At the DD-PBE0 on HSE06 geometries level, Mg on the Sn site (MgSn) in tetragonal rutile SnO2 (charge 0, spin 1, about C2v symmetry, nucleus: Sn with 6 O at 2.03 to 2.08 Å, 3.58 Å from the atom with the most spin, mean of 4 alike) (remark: the isotropic part lacks core polarization) shows an a_iso(¹¹⁹Sn) of 10.6 MHz and an axial component b of the tin-119 hyperfine tensor (A∥ = A_iso + 2b) of -0.65 MHz.